Computed values

1. Cd2ZnSSe2(100) surface (I-4m2), film thickness 8.4 Å: HSE06@PBE EA 3.97 eV
2. PbC2O4 (P-1), atomically thin sheet, 2-layer-thick film: r2SCAN+rVV10 EA 2.73 eV
3. HfZrSe4 (hafnium zirconium selenide) (C2/m), atomically thin sheet, 1-layer slab: r2SCAN+rVV10 EA 5.13 eV
4. NaCl-type NaH(001) surface, film thickness 7.2 Å: DFT-PBE EA 0.94 eV